Q: What does MACE-MPA-0 (machine-learned potential) give for BaNi₂Ge (#166)?
A: The single-crystal elastic constant C44 is 5.77 GPa, the isotropic Poisson ratio (VRH) is 0.336, the longitudinal wave velocity of the polycrystalline aggregate is 3.587 km s⁻¹, the transverse sound velocity vt of the polycrystalline aggregate is 1.783 km s⁻¹ and the Debye temperature from elastic constants is 215.0 K.

Task: estimate the r2SCAN+SOC result for the (001) surface of Mg3Rh2Zn4 (C2/m) (7.7 Å film).
Answer: E_vac − EF 3.17 eV

Task: estimate the DFT-LDA result for the (112̄0) surface of Nb₄B₂SnS (#187) (film 4.9 angstroms in thickness).
Answer: E_vac − EF 4.15 eV

Q: What does WC give for a neutral Ag interstitial in Ag3CuF8 (R-3m) (24-atom cell) (remark: doubtful: the run may have ended in a false, metastable or unconverged electronic or spin state)?
A: The net spin magnetic moment per cell is 0.005 μB and the largest local spin magnetic moment μ_spin is 0.003 μB.

Task: estimate the v2-sregTM result for the (11-20) surface of Zr2Nb2C3 (R-3m) (8.0 Å film).
Answer: electronic density of states near the Fermi level (within about 0.2 eV) 0.632 states/eV per atom

Q: What does r2SCAN+rVV10 give for the (101) surface of MgCo₅Ga₄ (#123) (film 11.2 angstroms in thickness) (remark: doubtful)?
A: The largest local spin magnetic moment μ_spin is 1.929 μB.

Q: What does r2SCAN+rVV10 give for substitutional S on the Te site (STe) (next to 3 Ge and 3 Sb) in GeSb₂Se₂Te₂ (#8) (site fraction 1/12)?
A: The substitution energy E_sub is -0.23 eV.

Task: estimate the SG4 result for MgRuIrSn (F-43m) (remark: doubtful: it includes the strain energy of another functional's geometry).
Answer: ΔEf -0.29 eV atom⁻¹